Calculated properties

amorphous In-Ga-Zn-O (In:Ga:Zn = 1:3:6), Zn atom (bonded to 4 O; 2.27 Å from the defect) at interstitial H (charge -1; as a hydroxyl; nearest metals Zn at 2.3 Å, Zn at 2.4 Å, Ga at 2.6 Å, Zn at 2.6 Å and In at 3.0 Å) / DFT (r2SCAN) (remark: not checked against measurements; a learned potential made the glass; metals trap two of the electrons, and in HSE06 such forms are almost never as stable as charge +1; includes a lasting rearrangement of the glass; without the cell's charged background, about 0.2 eV higher per unit of positive charge; with the core hole its sign may differ) / initial-state contribution to the Zn 1s binding energy shift from the average over Zn atoms in the defect-free film -0.27 eV / defect-induced initial-state shift in the Zn 1s binding energy of the same atom -0.15 eV